With r2SCAN with half a core hole, we obtain for an O atom (neighbours Zn at 1.98 Å (which has 4 O), In at 2.13 Å (6 O), Ga at 2.18 Å (5 O), In at 2.20 Å (6 O)) in amorphous InGaZnO₄ cooled from the melt at 3 K/ps (defect-free, quenched sample 1, 1 eV broadening, energy scale calibrated to ZnO's measured peak) (remark: not checked against measurements; a learned potential made the glass) an O K-edge absorption intensity at the top of peak 1 of 2 (as a cross section) of 1.04 Mb and an O K-edge absorption cross section at the 2nd of 2 peaks of 1.17 Mb.